Computed values

We ran MACE-MPA-0 (machine-learned potential) on Cu2MnSiS3Se [Cm] and found that its G_VRH is 24.19 GPa, its VRH-averaged elastic modulus E is 65.37 GPa, its Poisson's ratio from the Hill-averaged bulk and shear moduli is 0.351, its longitudinal wave speed c_L in a polycrystal is 5.056 km/s, its shear sound speed (polycrystalline) is 2.423 km/s and its Debye temperature Θ_D from the average sound velocity is 301.9 K.

We ran PET-MAD-S 1.6 (machine-learned potential) on MgAt2 [I-42d] (remark: doubtful: it relaxed to a cell whose proportions differ from the given one's by over 8%) and found that its G_VRH is 4.72 GPa, its VRH-averaged elastic modulus E is 12.16 GPa, its stiffness matrix element C11 is 12.94 GPa, its stiffness matrix element C12 is 6.15 GPa, its stiffness matrix element C13 is 8.60 GPa and its stiffness matrix element C33 is 14.39 GPa.

When Ti4IrNi3 [R-3m] is calculated with PET-OMat-S (machine-learned potential), the G_VRH is 28.86 GPa, the VRH-averaged elastic modulus E is 81.91 GPa, the stiffness matrix element C11 is 229.4 GPa, the stiffness matrix element C12 is 154.4 GPa, the stiffness matrix element C13 is 129.3 GPa and the stiffness matrix element C33 is 237.6 GPa.

We ran PBEsol on Li3NpO4 [Fmmm] and found that its G_VRH is 55.62 GPa, its VRH-averaged elastic modulus E is 139.7 GPa, its maximum local spin moment is 1.650 Bohr magnetons, its Poisson's ratio from the Hill-averaged bulk and shear moduli is 0.256, its longitudinal wave speed c_L in a polycrystal is 5.115 km/s and its shear sound speed (polycrystalline) is 2.930 km/s.

We ran MACE-MPA-0 (machine-learned potential) on KRb2Ag3O6 [C2/m] (C2/m order with 67% unlike pairs) and found that its G_VRH is 16.14 GPa, its VRH-averaged elastic modulus E is 42.58 GPa, its maximum zone-centre vibrational frequency of the computational cell is 476.5 cm^-1, its energy difference ΔE with respect to the P2/m ordered configuration is 0.123 meV per atom, its Poisson's ratio from the Hill-averaged bulk and shear moduli is 0.319 and its longitudinal wave speed c_L in a polycrystal is 3.537 km/s.

When YGaSe3 [Pnma] is calculated with MACE-MPA-0+D3(BJ) (machine-learned potential), the G_VRH is 21.02 GPa, the VRH-averaged elastic modulus E is 56.43 GPa, the Poisson's ratio from the Hill-averaged bulk and shear moduli is 0.342, the longitudinal wave speed c_L in a polycrystal is 3.873 km/s, the shear sound speed (polycrystalline) is 1.896 km/s and the Debye temperature Θ_D from the average sound velocity is 224.7 K.

We ran rigid-ion Morse (force field) on Zn2GeO4 (zinc orthogermanate) [I-42d] and found that its G_VRH is 39.83 GPa, its VRH-averaged elastic modulus E is 108.4 GPa, its stiffness matrix element C11 is 150.2 GPa, its stiffness matrix element C12 is 101.2 GPa, its stiffness matrix element C13 is 128.0 GPa and its stiffness matrix element C33 is 186.1 GPa.

When Hf5Mn4Ru [P4/mmm] is calculated with LDA (remark: doubtful), the G_VRH is 77.65 GPa, the VRH-averaged elastic modulus E is 204.2 GPa, the stiffness matrix element C11 is 337.0 GPa, the stiffness matrix element C12 is 102.1 GPa, the stiffness matrix element C13 is 108.5 GPa and the stiffness matrix element C33 is 341.9 GPa.

When Lu2CuO4 [I4/mmm] is calculated with SevenNet-l3i5 (machine-learned potential), the G_VRH is 55.77 GPa, the VRH-averaged elastic modulus E is 149.9 GPa, the stiffness matrix element C11 is 332.2 GPa, the stiffness matrix element C12 is 190.9 GPa, the stiffness matrix element C13 is 45.57 GPa and the stiffness matrix element C33 is 261.6 GPa.

When CuAl3P2Te2 [P-4m2] is calculated with vdW-DF-cx, the G_VRH is 30.59 GPa, the VRH-averaged elastic modulus E is 79.80 GPa, the stiffness matrix element C11 is 119.1 GPa, the stiffness matrix element C12 is 34.45 GPa and the stiffness matrix element C13 is 53.44 GPa.

When NbPdNi2Si4 [Pm] is calculated with SevenNet-l3i5 (machine-learned potential), the G_VRH is 53.01 GPa, the VRH-averaged elastic modulus E is 142.6 GPa, the Poisson's ratio from the Hill-averaged bulk and shear moduli is 0.345, the longitudinal wave speed c_L in a polycrystal is 5.858 km/s, the shear sound speed (polycrystalline) is 2.847 km/s and the Debye temperature Θ_D from the average sound velocity is 398.8 K.

We ran r2SCAN+D3(BJ) on C4H20B4F2N2O6 [P-1] (at p = 3 GPa) and found that its G_VRH is 8.57 GPa, its VRH-averaged elastic modulus E is 23.87 GPa and its Poisson's ratio from the Hill-averaged bulk and shear moduli is 0.392.